Simulation summary

With r2SCAN+D3(BJ)-ATM, we obtain for zinc bismuth iodide (ZnBiI) (Cmcm) (+0.8% uniaxial deformation along [001]) (remark: doubtful: the gap is so narrow that the bands may be crossed or inverted) a calculated VBM–CBM gap of 0.1 eV.
With SevenNet-0 (machine-learned potential), we obtain for Ta2Ti2GeSi (P4mm) a c44 of 54.77 GPa and a νH of 0.389.